* Cd₄HgS₅ (space group R3m): r2SCAN and r2SCAN+rVV10 static k value 10.9
* AuGaS₂ (space group Cc), at 600 K: r2SCAN meta-GGA phonon thermal conductivity 1.3 W/m·K, isotopically pure lattice thermal conductivity 1.3 W/m·K, κ_ph with boundary scattering for 100 nm grains 0.93 W/m·K, phonon thermal diffusivity D_ph 0.70 mm²/s, volumetric heat capacity at constant volume 1.84 MJ/(m³ K), heat-capacity-weighted phonon–phonon linewidth in per cent of frequency 5.1
* quadruple perovskite Cu₃Fe₄O₁₂Tb: r2SCAN+U Tb RMS displacement per axis at 298 K 0.082 Å, Cu RMS displacement per axis at 298 K 0.060 Å, Fe RMS displacement per axis at 298 K 0.062 Å, O RMS displacement per axis at 298 K 0.073 Å
* Cd₄Se₃Te (space group Pmm2): HSE06 + spin-orbit coupling undoped Seebeck coefficient at 600 K -667 μV K⁻¹, undoped Seebeck coefficient at 900 K -457 μV K⁻¹
* TbScGe (space group I4/mmm): r2SCAN meta-GGA Tb RMS displacement per axis at 0 K 0.035 Å, Sc RMS displacement per axis at 0 K 0.049 Å, Ge RMS displacement per axis at 0 K 0.042 Å
* Al₂Ca₅P₆ (space group Pbam): HSE06 + spin-orbit coupling σ_a/τ (undoped, 600 K) 2.2e-05 ×10¹⁸ per Ω m s, σ_a/τ (undoped, 900 K) 0.0013 ×10¹⁸ per Ω m s, b-axis electrical conductivity per relaxation time σ/τ of the undoped material at 600 K 6.4e-05 ×10¹⁸ per Ω m s, b-axis electrical conductivity per relaxation time σ/τ of the undoped material at 900 K 0.0042 ×10¹⁸ per Ω m s, intrinsic c-axis conductivity normalised by the relaxation time τ at 600 K 0.00026 ×10¹⁸ per Ω m s, intrinsic c-axis conductivity normalised by the relaxation time τ at 900 K 0.019 ×10¹⁸ per Ω m s
* CaTe₄Y₂ (space group P2/m): r2SCAN+rVV10 average on-site force constant of Ca 64 N/m, average on-site force constant of Y 102 N/m, average on-site force constant of Te 82 N/m
* Al₂Cs₃F₉ (space group P6₃/mmc): r2SCAN meta-GGA optical dielectric constant 2.11, ionic dielectric constant 4.20, refractive index n 1.45, optical birefringence 0.011, sub-gap reflectivity R 0.034, electronic polarisability 15.8 Å³ per formula unit